First-principles data

the aqueous cleavage of the Si-N bond of Si(NH2)2F-NHSiH3 (a cluster model of silicon nitride) by HF2⁻, 4 further explicit waters, etchant at 1 mol/L, associative path
functional: ωB97M-V/C-PCM//B3LYP-D4
remark: this method missed its lab check
G_rel of the reactant complex (RC) at 25 °C, with the infinitely separated reactants set to zero: 35.5 kJ/mol
Gibbs free energy difference ΔG at 25 °C of transition state 1 (Si-F formation accompanied by H transfer) with respect to the sum of the isolated reactants: 44.3 kJ/mol
G(first intermediate, adduct) − G(separated reactants) at 25 °C: 14.0 kJ/mol
ΔG(separated reactants → TS2) at 25 °C (H transfer): 18.7 kJ/mol
G_rel of intermediate 2 (adduct, 25 °C, reference: reactants at infinite separation): -17.5 kJ/mol
ΔG(isolated reactants → TS3) at 25 °C with the Si-F bond forming in TS3: 25.3 kJ/mol

AlMe3 adsorbed on θ-TaN(0001), with a full layer of NH in the places of the next N, molecular adsorbate, areal density 1.12 nm⁻²
functional: vdW-DF2
remark: an idealized termination
length of the shortest adsorbate-to-surface Al-N bond: 2.17 angstrom